r2SCAN, harmonic gives Heusler Pd2TiAl (space group Fm-3m) a frequency of the lowest-lying optic mode at the Brillouin-zone centre (r²SCAN, imaginary taken as negative) of 71 cm⁻¹, a max. phonon frequency at q = 0 (r2SCAN, without NAC) of 272 cm⁻¹, a r2SCAN frequency of the softest cell-doubling mode (imaginary shown as negative) of 43 cm⁻¹, a r2SCAN most negative phonon frequency (0 if no imaginary modes) of -29 cm⁻¹ and a r²SCAN maximum phonon frequency ω_max of 309 cm⁻¹.

r2SCAN, harmonic predicts that KAgV2F12 (space group R-3) has a frequency of the lowest-lying optic mode at the Brillouin-zone centre (r²SCAN, imaginary taken as negative) of 21 cm⁻¹, a max. phonon frequency at q = 0 (r2SCAN, without NAC) of 670 cm⁻¹, a r2SCAN frequency of the softest cell-doubling mode (imaginary shown as negative) of -22 cm⁻¹, a r2SCAN most negative phonon frequency (0 if no imaginary modes) of -22 cm⁻¹ and a r²SCAN maximum phonon frequency ω_max of 750 cm⁻¹.

r2SCAN, harmonic predicts that Sr2Sc7Hf2In3C3O2 (space group P4mm) has a frequency of the lowest-lying optic mode at the Brillouin-zone centre (r²SCAN, imaginary taken as negative) of 49 cm⁻¹, a max. phonon frequency at q = 0 (r2SCAN, without NAC) of 597 cm⁻¹, a r2SCAN frequency of the softest cell-doubling mode (imaginary shown as negative) of 19 cm⁻¹, a r2SCAN most negative phonon frequency (0 if no imaginary modes) of 0 cm⁻¹, a r²SCAN maximum phonon frequency ω_max of 668 cm⁻¹ and a mean phonon wavenumber at the r²SCAN level of 238 cm⁻¹.

r2SCAN+rVV10, harmonic predicts that SnP3 (space group R-3m) (element: Sn) has a frequency of the lowest-lying optic mode at the Brillouin-zone centre (r²SCAN, imaginary taken as negative) of 75 cm⁻¹, a max. phonon frequency at q = 0 (r2SCAN, without NAC) of 406 cm⁻¹, a r2SCAN frequency of the softest cell-doubling mode (imaginary shown as negative) of 47 cm⁻¹, a r2SCAN most negative phonon frequency (0 if no imaginary modes) of 0 cm⁻¹, a r²SCAN maximum phonon frequency ω_max of 415 cm⁻¹ and a mean phonon wavenumber at the r²SCAN level of 231 cm⁻¹.

r2SCAN, harmonic predicts that CuGa15As15I (space group Cm) has a frequency of the lowest-lying optic mode at the Brillouin-zone centre (r²SCAN, imaginary taken as negative) of 58 cm⁻¹, a max. phonon frequency at q = 0 (r2SCAN, without NAC) of 282 cm⁻¹, a r2SCAN frequency of the softest cell-doubling mode (imaginary shown as negative) of 38 cm⁻¹, a r2SCAN most negative phonon frequency (0 if no imaginary modes) of 0 cm⁻¹, a r²SCAN maximum phonon frequency ω_max of 293 cm⁻¹ and a mean phonon wavenumber at the r²SCAN level of 174 cm⁻¹.

r2SCAN, harmonic predicts that Zr4N5Te (space group P-3m1) has a frequency of the lowest-lying optic mode at the Brillouin-zone centre (r²SCAN, imaginary taken as negative) of 57 cm⁻¹, a max. phonon frequency at q = 0 (r2SCAN, without NAC) of 689 cm⁻¹, a r2SCAN frequency of the softest cell-doubling mode (imaginary shown as negative) of 31 cm⁻¹ and a r²SCAN maximum phonon frequency ω_max of 773 cm⁻¹.

r2SCAN, harmonic predicts that Ti14W4B4C17 (space group R-3m) has a frequency of the lowest-lying optic mode at the Brillouin-zone centre (r²SCAN, imaginary taken as negative) of 11 cm⁻¹, a max. phonon frequency at q = 0 (r2SCAN, without NAC) of 845 cm⁻¹, a r2SCAN frequency of the softest cell-doubling mode (imaginary shown as negative) of -11 cm⁻¹ and a r²SCAN maximum phonon frequency ω_max of 860 cm⁻¹.

r2SCAN, harmonic gives orthorhombic BeSiN2 (space group Pna21) a frequency of the lowest-lying optic mode at the Brillouin-zone centre (r²SCAN, imaginary taken as negative) of 304 cm⁻¹, a max. phonon frequency at q = 0 (r2SCAN, without NAC) of 953 cm⁻¹, a r2SCAN frequency of the softest cell-doubling mode (imaginary shown as negative) of 204 cm⁻¹, a r2SCAN most negative phonon frequency (0 if no imaginary modes) of 0 cm⁻¹, a r²SCAN maximum phonon frequency ω_max of 1105 cm⁻¹ and a mean phonon wavenumber at the r²SCAN level of 632 cm⁻¹.